Calculated properties

the type-B CoSi<sub>2</sub>/Si interface with 1/3 ML Sb in plane 2 and a doping concentration of 3 × 10²⁰ cm⁻³ was studied in PBEsol, where its work per unit area to separate the interface into two free surfaces equals 2.85 J m⁻² and its depth of the Fermi energy within the bands of the slab itself equals 0.00 eV.
Within PBEsol rigid separation, TiN/HfO<sub>2</sub> (2.6 nm)/SiO<sub>2</sub> (0.4 nm) with 1 Y in the cap plane and 2 N in the oxygen plane is found to have a work per unit area to separate the interface into two free surfaces of 7.31 J m⁻².
the TiC/HfO<sub>2</sub>(1.2 nm)/SiO<sub>2</sub>(0.4 nm) MOS structure whose oxygen and contact planes respectively contain 3 C and 4 Ta was studied in PBEsol, where its work per unit area to separate the interface into two free surfaces equals 8.45 J m⁻².